The (312) surface of AcCu2Zn9 (I41/amd) was studied in r2SCAN meta-GGA, where its surface energy equals 1.34 J/m2. the BiI3-type vanadium(III) bromide (101̄7) surface was studied in r2SCAN+rVV10, where its surface energy equals 0.21 J/m2. Within r2SCAN meta-GGA, the (001) surface of BaGe2P2 (P42mc) is found to have a surface energy of 0.72 J/m2. Within r2SCAN meta-GGA, the Hf₁₅NbC₈N₈ (010) surface (P1, #1) is found to have a surface energy of 2.35 J/m2. the LiNdTi₂O₆ (010) surface (Pmc2₁, #26) was studied in r2SCAN meta-GGA, where its surface energy equals 1.18 J/m2. the Zr₃AlO (131) surface (Cmcm, #63) was studied in r2SCAN meta-GGA, where its surface energy equals 1.83 J/m2. A (101̄)-oriented surface of silver indium molybdate (AgInMo₂O₈) (C2, #5) was studied in r2SCAN meta-GGA, where its surface energy equals 0.92 J/m2. the Nb₅InC₂ (015) surface (Immm, #71) was studied in r2SCAN meta-GGA, where its surface energy equals 2.28 J/m2.